DFT results

With DFT (PBE), we obtain for SrSbP [P4/nmm, tetragonal] (remark: doubtful: the k-mesh, or the interpolation on it, may be too coarse) a density of states within about 0.2 eV of the Fermi energy of 0.102 states/eV per atom. With DFT (PBE), we obtain for HfCrN [Cmmm, orthorhombic] a density of states within about 0.2 eV of the Fermi energy of 0.821 states/eV per atom, a spin polarization ratio near the Fermi energy of 10.01 % and a highest spin magnetic moment among all atomic sites of 0.787 μB. Calculations on Co3NiSi4 [R3, rhombohedral] with revTPSS yield a density of states within about 0.2 eV of the Fermi energy of 0.389 states/eV per atom. With DFT (PBEsol), we obtain for SbGaP2 [P3m1] a density of states within about 0.2 eV of the Fermi energy of 0.371 states/eV per atom. Calculations on HfMoN [P3m1, trigonal] with DFT (PBE) yield a density of states within about 0.2 eV of the Fermi energy of 0.309 states/eV per atom and an average electron speed at the Fermi level of 5.729 10⁵ m/s. With DFT (r2SCAN), we obtain for PbTi2NbO6 [P4/mmm, tetragonal] a density of states within about 0.2 eV of the Fermi energy of 0.315 states/eV per atom, a spin polarization ratio near the Fermi energy of 69.31 % and a highest spin magnetic moment among all atomic sites of 1.692 μB. Calculations on TaReSe3Te [P3m1] with rVV10 yield a density of states within about 0.2 eV of the Fermi energy of 0.764 states/eV per atom, a spin polarization ratio near the Fermi energy of 10.68 % and a highest spin magnetic moment among all atomic sites of 0.243 μB. Calculations on HfMoN2 [P-6m2, hexagonal] with DFT (PBE) yield a density of states within about 0.2 eV of the Fermi energy of 0.604 states/eV per atom and an average electron speed at the Fermi level of 2.901 10⁵ m/s. With PBE+SOC, we obtain for Ti4AlC2Sn [P-6m2, hexagonal] (+6.75% shear strain between [11-20] and [0001]) a density of states within about 0.2 eV of the Fermi energy of 0.360 states/eV per atom. With DFT (PBEsol), we obtain for W3Pd2Si4 [C2/m, monoclinic] a density of states within about 0.2 eV of the Fermi energy of 0.578 states/eV per atom. Calculations on VWNbO6 [Cm, monoclinic] with DFT (r2SCAN) yield a density of states within about 0.2 eV of the Fermi energy of 0.371 states/eV per atom, a spin polarization ratio near the Fermi energy of 41.14 % and a highest spin magnetic moment among all atomic sites of 1.814 μB. With vdW-DF-C09, we obtain for corundum-type dititanium trioxide [R-3c, rhombohedral] (remark: doubtful) a density of states within about 0.2 eV of the Fermi energy of 0.400 states/eV per atom. Experiment gives unstrained CoFe (Pm-3m) an ordered moment of 2.9 μB (for Fe, ordered alloy, neutron diffraction and magnetometer). Calculations on B2 CoFe [Pm-3m, cubic] (-3% biaxial strain in the (001) plane, other dimensions held) with DFT (PBE) yield a density of states within about 0.2 eV of the Fermi energy of 0.764 states/eV per atom, an average electron speed at the Fermi level of 3.691 10⁵ m/s, a spin polarization ratio near the Fermi energy of -61.31 % and a highest spin magnetic moment among all atomic sites of 2.633 μB. With DFT (r2SCAN), we obtain for GeSb2Se4 [R-3m] (remark: doubtful) a density of states within about 0.2 eV of the Fermi energy of 0.216 states/eV per atom. Calculations on NiCu2 [I4/mmm] with DFT (PBE) (remark: doubtful) yield a density of states within about 0.2 eV of the Fermi energy of 0.588 states/eV per atom. Calculations on rock salt columbium carbide with DFT (PBEsol) yield a density of states within about 0.2 eV of the Fermi energy of 0.370 states/eV per atom and an average electron speed at the Fermi level of 8.016 10⁵ m/s.